First-principles data

At the r2SCAN+rVV10 level, amorphous Al-Mg-Hf-Y-O (cation ratio Al:Mg:Hf:Y = 42:24:22:12) (remark: a learned potential made the glass) shows a phonon heat capacity Cv(500 K) in the harmonic approximation of 0.594 kJ/(kg K) and a phonon heat capacity Cv(600 K) in the harmonic approximation of 0.618 kJ/(kg K).
According to r2SCAN+rVV10, amorphous La61Al39 oxynitride with 49% N (remark: a learned potential made the glass) has a phonon heat capacity Cv(500 K) in the harmonic approximation of 0.436 kJ/(kg K) and a phonon heat capacity Cv(600 K) in the harmonic approximation of 0.450 kJ/(kg K).
According to r2SCAN+rVV10, amorphous Al-La-Ta-O (cation ratio Al:La:Ta = 51:33:16) (remark: a learned potential made the glass) has a phonon heat capacity Cv(100 K) in the harmonic approximation of 0.170 kJ/(kg K), a phonon heat capacity Cv(150 K) in the harmonic approximation of 0.255 kJ/(kg K), a phonon heat capacity Cv(200 K) in the harmonic approximation of 0.323 kJ/(kg K), a phonon heat capacity Cv(250 K) in the harmonic approximation of 0.376 kJ/(kg K), a phonon heat capacity Cv(300 K) in the harmonic approximation of 0.417 kJ/(kg K) and a phonon heat capacity Cv(400 K) in the harmonic approximation of 0.471 kJ/(kg K).
According to r2SCAN+rVV10, amorphous La23.9Y10.6Al9.8O34N21.7 (remark: a learned potential made the glass) has a phonon heat capacity Cv(100 K) in the harmonic approximation of 0.177 kJ/(kg K), a phonon heat capacity Cv(150 K) in the harmonic approximation of 0.252 kJ/(kg K), a phonon heat capacity Cv(200 K) in the harmonic approximation of 0.307 kJ/(kg K), a phonon heat capacity Cv(250 K) in the harmonic approximation of 0.345 kJ/(kg K), a phonon heat capacity Cv(300 K) in the harmonic approximation of 0.372 kJ/(kg K) and a phonon heat capacity Cv(400 K) in the harmonic approximation of 0.405 kJ/(kg K).